Compound; Symmetry; Case; experiment; Method; Remark; Result
KBaTiNbO6; F-43m; -; -; MACE-MPA-0+D3(BJ) (machine-learned potential); -; formation energy -2.98 eV per atom
ordered In0.5Al0.5P0.5Sb0.5; Pmm2; at the lattice parameters of InGaPSb; -; LDA; -; calculated smallest direct gap 0.305 eV
zinc-blende GaN; F-43m; -; density 6.095 g/cm³ (zincblende), a = 4.52 Å (β); r2SCAN; -; "density 6.081 g/cm³; mean distance to the nearest neighbour 1.951 Å; lattice constant a 4.505 Å; mean distance from the N site to its 4 nearest neighbours 1.951 Å"
ordered PbS0.2Te0.8; I4/mmm; -; -; PET-OMAD-S (machine-learned potential); -; "shear modulus (Hill average) 19.94 GPa; Young's modulus (Hill average) 51.53 GPa; elastic constant C11 68.07 GPa; elastic constant C12 48.88 GPa; elastic constant C13 5.19 GPa; elastic constant C33 117.0 GPa"
rock-salt sodium bromide; -; biaxially strained by +0.75% in the (111) plane; -; PBE+SOC; -; "energy relative to the unstrained cell 0.344 meV/atom; mean in-plane stress, positive in tension 0.260 GPa"
Ti2W2AlC3; P3m1; +1.5% biaxial strain in the (0001) plane, other dimensions held; -; SCAN; -; density of states within about 0.4 eV of the Fermi level 0.286 states/eV per atom
PtSTe; P-6m2; -; -; LDA; -; density of states within about 0.2 eV of the Fermi level 0.596 states/eV per atom
ordered In0.75Ga0.25Se0.75S0.25; P3m1; -; -; HSE06@PBE; -; calculated band gap 1.11 eV
Cd3Mg3S5Se; Cm; -; -; PET-OMat-S (machine-learned potential); -; "shear modulus (Hill average) 17.83 GPa; Young's modulus (Hill average) 47.99 GPa"
CdSnO2; P4mm; under 1 GPa pressure; -; LDA; -; volume 15.6 Å³ per atom
ordered Si0.5Ge0.5; P3m1; under 2 GPa pressure; -; GFN1-xTB (tight binding); -; lowest optical phonon at the zone centre (negative if imaginary) 44.96 cm⁻¹
CsCl-type HfRu; -; under biaxial strain of -3% in the (110) plane, other dimensions fixed; -; MACE-MPA-0 (machine-learned potential); without LO-TO splitting; highest zone-center phonon 183 cm⁻¹